InAl5N6 (space group Cm, no. 8), O_N defect (site 1 of 6), 1 in 18; r2SCAN; lattice constant a 11.72 Å; lattice constant b 3.168 Å; lattice constant c 7.551 Å; mean distance from the doped site to its 4 nearest neighbours 2.025 Å; change in volume per atom 1.017 %
GaAlPSb (space group R3m), Sn substituting for Ga, 1 in 7; PBEsol; lattice constant a 4.091 Å; lattice constant c 20.68 Å; mean distance from the doped site to its 4 nearest neighbours 2.729 Å; change in volume per atom 1.405 %
Hf2ZrTi2N5 (space group I4/mmm, no. 139), O_N defect (next to 4 Hf, 1 Ti and 1 Zr), 10% O; PBE; lattice constant a 3.148 Å; lattice constant c 22.30 Å; mean distance from the doped site to its 6 nearest neighbours 2.266 Å; change in volume per atom -0.009 %
Sn2Ge5Si (space group I-4), P substituting for Si, 1 in 4; PBEsol; lattice constant a 5.906 Å; lattice constant c 11.58 Å; mean distance from the doped site to its 4 nearest neighbours 2.420 Å; change in volume per atom 0.511 %